DFT results

At the GFN1-xTB (tight binding) level, AsIn2P (R3m) (-2.4% biaxial strain in the (11-20) plane) shows an E_strain of 8.655 meV atom⁻¹ and an average in-plane stress (tensile positive) of -2.078 GPa.
According to vdW-DF-C09, INaSiSr2 (P4mm) (+4.5% shear strain between [100] and [001]) (remark: without LO-TO splitting) has an ω_max(Γ) of 324 1/cm.
According to GFN1-xTB (tight binding), AsGa (P6_3/mmc) (at 1.5 GPa) has a modulus of rigidity (Hill average) of 14.43 GPa, a polycrystalline Young's modulus (Hill) of 38.14 GPa, an elastic stiffness c11 of 143.5 GPa, an elastic stiffness c12 of 90.57 GPa, an elastic stiffness c13 of 12.23 GPa and an elastic stiffness c33 of 12.61 GPa. In the lab, AsGa (F-43m) at ambient pressure shows a shear modulus of 47 GPa (polycrystal, 298 K) and a Young's modulus of 119 GPa (single crystal).
At the PBE level, NaAsF6 (Fm-3m) (on the lattice of NaSbF6) shows a bulk modulus B of 10 GPa.
At the rev-vdW-DF2 level, MnCl2 (C2/m) (-1% uniaxial strain along [100]) shows a V/N of 22.0 Å³/atom.
At the PET-OMAD-S (machine-learned potential) level, AuSbS2 (R-3m) shows a modulus of rigidity (Hill average) of 10.31 GPa, a polycrystalline Young's modulus (Hill) of 29.81 GPa, an elastic stiffness c11 of 123.5 GPa, an elastic stiffness c12 of 92.28 GPa, an elastic stiffness c13 of 71.50 GPa and an elastic stiffness c33 of 106.1 GPa.
At the PBEsol level, F6Li2Mn (P-31c) shows a D_calc of 3.252 g/cm³, a mean nearest-neighbour distance of 1.865 Å, a length of lattice vector a of 4.930 Å, a cell length c of 8.872 Å and a shortest interatomic distance involving Mn of 1.813 Å.
At the PBEsol level, As2NaSn2 (R-3m) shows an electronic density of states near the Fermi level (within about 0.2 eV) of 0.319 states/eV per atom.